Task: estimate the DFT (PBEsol) result for monoclinic Y8ON (C2) ((010) in-plane biaxial strain of +3%).
Answer: density of states within about 0.2 eV of the Fermi energy 1.302 states/eV per atom, energy difference ΔE with respect to the unstrained lattice 8.573 meV/atom and mean in-plane stress (negative in compression) 1.566 GPa

Task: estimate the mBEEF result for Nb2VW3 (P4/mmm).
Answer: density of states within about 0.2 eV of the Fermi energy 0.689 states/eV per atom

Q: What does AM05 give for cubic Mn3Cr5 (Im-3m)?
A: The density of states within about 0.2 eV of the Fermi energy is 1.517 states/eV per atom.

Q: What does optB88-vdW give for cubic Os3Al (Fm-3m)?
A: The density of states within about 0.2 eV of the Fermi energy is 1.048 states/eV per atom and the average electron speed at the Fermi level is 2.552 10⁵ m/s.

Task: estimate the DFT (PBEsol) result for tetragonal YCoRuGe2 (I-4m2).
Answer: density of states within about 0.2 eV of the Fermi energy 0.441 states/eV per atom

Q: What does DFT (PBEsol) give for orthorhombic V2CuZn (Ama2)?
A: The density of states within about 0.2 eV of the Fermi energy is 0.831 states/eV per atom.

Task: estimate the DFT (PBEsol) result for LiCa2RuO6 (I4/m) (-0.8% uniaxial strain along [110]).
Answer: density of states within about 0.2 eV of the Fermi energy 0.445 states/eV per atom, spin polarisation in the vicinity of the Fermi level 42.65 %, maximum local spin moment 0.385 μ_B, energy difference ΔE with respect to the unstrained lattice 0.251 meV/atom and uniaxial stress σ (positive in tension) -0.999 GPa

Q: What does PBEsol+SOC give for Ca2Au3As4 (P4mm)?
A: The density of states within about 0.2 eV of the Fermi energy is 0.449 states/eV per atom.

Q: What does AM05 give for Sc3Pd (Cmcm) (on the lattice of Sc3Ni)?
A: The density of states within about 0.2 eV of the Fermi energy is 1.522 states/eV per atom.

Q: What does r2SCAN meta-GGA give for monoclinic Ag5Ga3 (C2/m)?
A: The density of states within about 0.2 eV of the Fermi energy is 0.248 states/eV per atom.

Q: What does DFT (PBEsol) give for monoclinic MnFe4 (C2/m) (+3.6% (001) biaxial strain, out-of-plane dimension fixed)?
A: The density of states within about 0.2 eV of the Fermi energy is 0.919 states/eV per atom, the spin polarisation in the vicinity of the Fermi level is 40.79 %, the maximum local spin moment is 2.324 μ_B, the energy difference ΔE with respect to the unstrained lattice is 43.05 meV/atom and the mean in-plane stress (negative in compression) is 16.38 GPa.

Task: estimate the DFT (PBEsol) result for Fe6Al2O (Fm-3m) (spins parallel).
Answer: density of states within about 0.2 eV of the Fermi energy 1.204 states/eV per atom and maximum local spin moment 1.335 μ_B